Computed values

| compound | system | functional | remark | initial-state O 1s binding-energy shift (relative to its element's mean in the defect-free film) [eV] | initial-state O 1s binding-energy shift (relative to the same atom without the defect) [eV] |
|---|---|---|---|---|---|
| amorphous 10:1:1 indium-gallium-zinc oxide | O atom (bonded to 2 In and 1 Zn; 3.60 Å from the defect) at an O vacancy holding one H (charge +1; as H on metal; the missing O was bonded to 2 In and 1 Ga; nearest metals In at 1.8 Å, In at 2.2 Å, Ga at 2.8 Å, In at 3.2 Å and In at 3.6 Å) | DFT (r2SCAN) | not checked against measurements; a learned potential made the glass; without the cell's charged background, about 0.2 eV higher per unit of positive charge; with the core hole its sign may differ | -0.61 | 0.05 |
| amorphous 2:1:3 indium-gallium-zinc oxide | O atom (of a hydroxyl; neighbours Zn at 2.10 Å (which has 4 O), In at 2.24 Å (6 O), In at 2.30 Å (6 O); H at 0.984 Å; 0.98 Å from the defect) at interstitial H (charge +1; as a hydroxyl; nearest metals Zn at 2.4 Å, Zn at 2.4 Å, In at 2.5 Å, In at 2.6 Å and In at 2.7 Å) | DFT (r2SCAN) | not checked against measurements; a learned potential made the glass; without the cell's charged background, about 0.2 eV higher per unit of positive charge; with the core hole its sign may differ | 0.93 | 1.37 |